DFT results

PBE0 run on m-hafnium dioxide, Nb–Si defect pair (NbHf–SiHf) (remark: some electrons of Si_Hf(-2) may be the host's own) finished: E_b (Nb_{Hf}′ + Si_{Hf}′′ → (Nb_{Hf}–Si_{Hf})′′′, energy cost of separating the pair) = -0.23 eV